Simulation summary

| Formula | Symmetry | System | Theory | Result | measured |
|---|---|---|---|---|---|
| tetragonal NiO (nickelous oxide) | P42/mmc, No. 131 | - | r²SCAN | unit-cell edge length a 2.789 Å; length of lattice vector c 4.960 Å; mass per unit volume 6.428 g/cm3; mean nearest-neighbour (NN) spacing 1.866 Å; mean O–neighbor distance (4 nearest neighbors) 1.866 Å | NiO (bunsenite, Fm-3m): density 6.7 g/cm³ (synthetic) |
| NiAlGe | F-43m | at 12 GPa | r²SCAN | unit-cell edge length a 5.454 Å; mass per unit volume 6.483 g/cm3; mean nearest-neighbour (NN) spacing 2.361 Å; smallest first-neighbour distance of aluminum 2.361 Å; d_max from Al to its first coordination shell 2.361 Å; ΔV/V -7.158 % | - |